Simulation summary

With DD-PBE0 on HSE06 geometries, we obtain for Zr$_\text{Hf}$ in hafnia in Pca2$_1$ (charge -1, spin 1/2, about C1 symmetry, nucleus: Hf with 7 O at 2.07 to 2.34 Å, 3.27 Å from the atom with the most spin) (remark: hardly checked against measurements for such a metal; the electron may be partly the host's own; the isotropic part lacks core polarization) an A$_{iso}$(¹⁷⁷Hf) of -15.0 MHz and a dipolar ¹⁷⁷Hf hyperfine coupling constant T (A∥ = a$_{iso}$ + 2T) of 2.66 MHz.